{"compound": "Lu3S4", "space_group": "I4/mmm, #139", "method": "r2SCAN", "magnetization M [μB per atom]": 0.00}
{"compound": "MgSn2As2", "space_group": "Cmc21, #36", "method": "r2SCAN+rVV10", "magnetization M [μB per atom]": 0.00}